Computed values

At the DFT (PBE) level, a neutral missing S atom (next to 2 Cd and 2 Co) in Cd3CoS4 in Amm2, #38 (32-atom supercell, elemental reference states) shows a formation energy E_f of 2.66 eV. At the DFT (PBEsol) level, a neutral Ge-on-Ru antisite in GeRu in Pm-3m, #221 (Ru-rich limit, 32-atom supercell) (remark: doubtful) shows a formation energy E_f of 3.60 eV. According to DFT (PBEsol), a neutral Al vacancy in Al4SbAs3 in P-42m (under +1.5% of biaxial strain in the (001) plane, 64-atom cell, from the pure elements) has a formation energy E_f of 3.29 eV. At the DFT (r2SCAN) level, a neutral missing Si atom in MgO3Si in R3c, #161 (40-atom supercell, elemental reference states) shows a formation energy E_f of 13.88 eV. At the vdW-DF2 level, a neutral Ag-on-Cu antisite in Li4AgCuBi2 in R3m (32-atom cell, from the pure elements) (remark: doubtful: it includes the strain energy of another functional's geometry) shows a formation energy E_f of 0.01 eV. According to DFT (LDA), a neutral missing O atom (site 3 of 8) in GeO16Si6Sn in C2, #5 (24-atom supercell, elemental reference states) (remark: doubtful: it includes the strain energy of another functional's geometry) has a formation energy E_f of 4.19 eV. At the AM05 level, a neutral Hf-on-Zr antisite in CHfNZr in R-3m, #166 (32-atom supercell, elemental reference states) (remark: doubtful: it includes the strain energy of another functional's geometry) shows a formation energy E_f of -0.10 eV. At the DFT (PBE) level, a neutral missing Zr atom in Si2TiZr in Pmc21, #26 (32-atom supercell, elemental reference states) (remark: doubtful: it includes the strain energy of another functional's geometry) shows a formation energy E_f of 3.42 eV. At the PW91 level, a neutral missing Ga atom (site 2 of 4) in Al4As3Ga4Sb5 in P1, #1 (32-atom supercell, elemental reference states) (remark: doubtful: it includes the strain energy of another functional's geometry) shows a formation energy E_f of 2.40 eV. At the PBE+D3(BJ) level, a neutral Se-on-Mo antisite (next to 6 S) in MoSSe in P-6m2, #187 (24-atom supercell, elemental reference states) shows a formation energy E_f of 5.77 eV. According to r2SCAN+rVV10, the neutral Cs self-interstitial in CsInMoO8W in P3m1, #156 (36-atom supercell, elemental reference states) (remark: doubtful: it includes the strain energy of another functional's geometry) has a formation energy E_f of -0.88 eV. According to PBEsol+D3, a neutral missing Zn atom (site 3 of 4) in CdMgO6Zn4 in P3m1, #156 (36-atom supercell, elemental reference states) (remark: doubtful: it includes the strain energy of another functional's geometry) has a formation energy E_f of 6.22 eV.